Simulation summary

According to HSE, IIn₂LiS₃ in #8 (in the unit cell of LiIn₂Se₃I) has a calculated band gap of 2.29 eV.

According to r2SCAN+rVV10, BiCuZn in #63 has a calculated band gap of 0.00 eV.

At the GGA-PBEsol level, BNi₂Rh₄Ti₂ in #139 (+2% strain applied along the [110] axis) shows a calculated band gap of 0.00 eV.

At the HSE06+D3(BJ) level, SSe₅Sn₅Te₄ in #156 ((0001) biaxial strain, ε = -2%) shows a calculated band gap of 0.00 eV.